{"compound": "Zn2SnO4 (P4122) doped to 3.1×10²¹ cm⁻³ with Ti on the Sn sublattice (25% of sites)", "system": "periodic array of neutral dopants, at the undoped r2SCAN lattice, no spin-orbit coupling", "method": "LAK on r2SCAN geometries", "remark": "not checked against measurements", "mean energy of the second-lowest Ti d level in the conduction band above the valence band edge [eV]": 5.80, "onset of the second-lowest Ti d-derived conduction-band level above the VBM [eV]": 4.93, "top of the next-to-lowest Ti d band inside the conduction band, referenced to the VBM [eV]": 6.36, "occupation of the second-lowest Ti d level in the conduction band [%]": 0.0, "Ti weight of the second-lowest Ti d level in the CB [%]": 51}